{"compound": "(010) Sr3Mg2Au3Sn surface", "space_group": "Amm2", "system": "6.7 Å thick film", "method": "WC", "remark": "doubtful: it includes the strain energy of another functional's geometry", "surface energy [J/m²]": 1.02}
{"compound": "Mn2Fe", "space_group": "C2/m", "system": "(100) surface, 17.3 Å film", "method": "hybrid DFT (HSE06)", "remark": "doubtful: it includes the strain energy of another functional's geometry", "surface energy [J/m²]": 3.35}
{"compound": "(100) rutile germania surface", "system": "8.9 Å thick film", "method": "DFT (PBEsol)", "surface energy [J/m²]": 1.05}
{"compound": "(100) Hf2Co2Au surface", "space_group": "P4/mbm", "system": "10.4 Å thick film", "method": "DFT (PBEsol)", "surface energy [J/m²]": 2.24}
{"compound": "(11-20) InAlSbAs surface", "space_group": "P3m1", "system": "4.3 Å thick film", "method": "N12", "remark": "doubtful: it includes the strain energy of another functional's geometry", "surface energy [J/m²]": 0.37}
{"compound": "In2Te", "space_group": "P-3m1", "system": "(0001) surface, 16.6 Å film", "method": "DFT (r2SCAN)", "surface energy [J/m²]": 0.30}
{"compound": "La3Au2Ag3", "space_group": "P-62m", "system": "(10-10) surface, 19.3 Å film", "method": "hybrid DFT (HSE06)", "remark": "doubtful: it includes the strain energy of another functional's geometry", "surface energy [J/m²]": 1.09}
{"compound": "Cu2SiSe3", "space_group": "Cc", "system": "(010) surface, 11.6 Å film", "method": "PBEsol+U", "remark": "doubtful: it includes the strain energy of another functional's geometry", "surface energy [J/m²]": 0.46}
{"compound": "(010) VNb2TaO8 surface", "space_group": "Imm2", "system": "3.4 Å thick film", "method": "DFT (PBEsol)", "remark": "not the ground state", "surface energy [J/m²]": 1.03}
{"compound": "Ba2Pt2In", "space_group": "C2/c", "system": "(010) surface, 12.4 Å film", "method": "DFT (r2SCAN)", "surface energy [J/m²]": 0.83}
{"compound": "Mg2Cd3Se2Te3", "space_group": "Cm", "system": "(010) surface, 4.5 Å film", "method": "PET-MAD-S 1.6 (machine-learned potential)", "surface energy [J/m²]": 0.30}
{"compound": "TiTaW2", "space_group": "Imm2", "system": "(010) surface, 9.0 Å film", "method": "EAM (force field)", "surface energy [J/m²]": 2.03}
{"compound": "(11-20) SrMnF6 surface", "space_group": "R-3m", "system": "10.7 Å thick film", "method": "DFT (r2SCAN)", "surface energy [J/m²]": 0.27}
{"compound": "Sr2PtZn", "space_group": "P21/m", "system": "(100) surface, 17.3 Å film", "method": "hybrid DFT (HSE06)", "remark": "doubtful: it includes the strain energy of another functional's geometry", "surface energy [J/m²]": 0.50}
{"compound": "(11-20) SrCaNCl surface", "space_group": "R3m", "system": "11.2 Å thick film", "method": "hybrid DFT (HSE06)", "surface energy [J/m²]": 0.84}
{"compound": "HfNi7As2", "space_group": "I4/mmm", "system": "(100) surface, 3.7 Å film", "method": "hybrid DFT (HSE06)", "remark": "doubtful: it includes the strain energy of another functional's geometry", "surface energy [J/m²]": 1.61}
{"compound": "(110) Co5Si surface", "space_group": "P4/mmm", "system": "5.4 Å thick film", "method": "DFT (PBEsol)", "surface energy [J/m²]": 2.50}
{"compound": "(001) CaMgGe surface", "space_group": "Pnma", "system": "12.4 Å thick film", "method": "hybrid DFT (HSE06)", "surface energy [J/m²]": 0.88}
{"compound": "(001) lithium tungstate-IV surface", "space_group": "C2/c", "system": "12.5 Å thick film", "method": "hybrid DFT (HSE06)", "surface energy [J/m²]": 0.40}
{"compound": "ScHfN", "space_group": "P3m1", "system": "(11-20) surface, 6.4 Å film", "method": "hybrid DFT (HSE06)", "remark": "doubtful: it includes the strain energy of another functional's geometry", "surface energy [J/m²]": 1.93}
{"compound": "(100) CuGe2As3 surface", "space_group": "Imm2", "system": "5.9 Å thick film", "method": "hybrid DFT (HSE06)", "remark": "doubtful: it includes the strain energy of another functional's geometry", "surface energy [J/m²]": 0.64}
{"compound": "(100) Cu4Al surface", "space_group": "I4/m", "system": "8.6 Å thick film", "method": "PET-OMat-S (machine-learned potential)", "surface energy [J/m²]": 1.70}
{"compound": "(11-20) Ba4PdCuZn2 surface", "space_group": "P-6m2", "system": "11.2 Å thick film", "method": "DFT (r2SCAN)", "surface energy [J/m²]": 0.51}
{"compound": "(110) HfRuCoAl surface", "space_group": "F-43m", "system": "8.6 Å thick film", "method": "DFT (PBEsol)", "surface energy [J/m²]": 2.48}